Computed values

Compound  Space group  Case  Functional  Remark  Result
zincblende SiGe  F-43m  O_i-B_Si, ordered alloy, charge state -1, slightly distorted from Cs to C1  HSE06 at r2SCAN's lattice  the structure may be metastable in r2SCAN  O-Si bond distance at the defect in the 64-site cell with one k-point 1.597 angstrom; average distance between the defect B and its 4 neighbouring Ge atoms in a supercell of 64 lattice sites sampled at a single k-point 2.133 angstrom
α-cristobalite SiO2(101) with 4.9 single silanols per nm²  -  surface O atom (bonded to Si, and to In of the adsorbate; accepting an H bond from O; 0.4 Å below the adsorbate-free surface's top heavy atom) beside the adsorbed product of the step O-InMe2* + NH3 → O-InMe(NH2)* + CH4 (earlier: InMe3 binds at O-H and loses Me as CH4), coverage 0.61 per nm²  r2SCAN+rVV10  the product may have lower forms  O-Si bond distance 1.60 angstrom; O–In(ads) bond length 2.06 angstrom; H-bond distance as acceptor, measured to the H on the donor O 2.22 angstrom